Calculations on the (11-20) surface of InGaAs2 [P3m1] (4.1 Å film) with r2SCAN yield a surface energy γ of 0.44 J/m².

Calculations on orthorhombic ordered W0.5Mo0.5GeSi [#65] with r2SCAN yield a lattice parameter along the a axis of 4.624 angstrom, a unit-cell parameter b of 8.000 angstrom and a lattice constant c of 4.614 angstrom.

With PBE+D3, we obtain for a two-dimensional (2D) nanosheet of monoclinic ordered InSe0.75S0.25 [#8] (thickness of 2 layers) a calculated minimum vertical band gap of 1.168 eV.

Calculations on the (001) surface of orthorhombic BaAg2SnS4 (barium silver tin sulfide) [#23] (8.3 Å thick film) with PBEsol+D3(BJ) yield an electron affinity of 3.95 eV.